r²SCAN shifted to the HSE06 gap run on Ba2UO5 [C2/c, no. 15] finished: refractive index n_c at 589 nm = 1.93, refractive index n_b at 589 nm = 1.98, n(589 nm) for E ⊥ bc = 2.01
r2SCAN run on La2NiPd3Ga2 [P3m1] finished: ε_2^inter(0.5 eV) = 80, ε_2^inter(0.75 eV) = 38, ε_2^inter(1 eV) = 21, ε_2^inter(1.25 eV) = 13, ε_2^inter(1.5 eV) = 12, ε_2^inter(2 eV) = 12
r2SCAN run on Ni8Bi8SI [P4, no. 75] (remark: elastically unstable) finished: elastic constant C11 = 51.3 GPa, elastic constant C12 = 12.6 GPa, elastic constant C13 = 19.9 GPa, elastic constant C33 = 100 GPa, elastic constant C44 = 15.0 GPa, elastic constant C66 = -2.3 GPa
r2SCAN run on Hf4TiRu5 [P4/mmm] finished: ε_2^inter(0.5 eV) = 22, ε_2^inter(0.75 eV) = 30, ε_2^inter(1 eV) = 24, ε_2^inter(1.25 eV) = 21, ε_2^inter(1.5 eV) = 21, ε_2^inter(2 eV) = 26
r²SCAN+rVV10 run on Ag2CdSiTe4 [I-42m, no. 121] finished: elastic constant C11 = 59.9 GPa, elastic constant C12 = 42.1 GPa, elastic constant C13 = 41.9 GPa, elastic constant C33 = 59.0 GPa, elastic constant C44 = 18.3 GPa, elastic constant C66 = 20.0 GPa
r2SCAN run on CaMg2FeH8 [P-3m1, no. 164] finished: EFG tensor eigenvalue V_zz for Ca = -2.44 ×10²¹ V/m², EFG asymmetry parameter η at the Ca site = 0.00, magnitude of C_Q(Ca) = 2.41 MHz, highest Ca NQR frequency = 0.516 MHz, EFG tensor eigenvalue V_zz for Mg = -0.55 ×10²¹ V/m², EFG asymmetry parameter η at the Mg site = 0.00
r2SCAN run on Fe6RhPd [Cmmm, no. 65] finished: optical reflectivity R at 450 nm = 52 %, optical reflectivity R at 550 nm = 55 %, optical reflectivity R at 633 nm = 60 %, optical reflectivity R at 650 nm = 61 %
r2SCAN run on CaLaCo4As4 [P4/mmm, no. 123] finished: shear modulus G = 53.0 GPa, E = 134 GPa, Poisson's ratio σ = 0.26, ρ_calc = 7.07 g/cc, bulk modulus under hydrostatic loading = 91.1 GPa, elastic anisotropy index Aᵁ = 1.4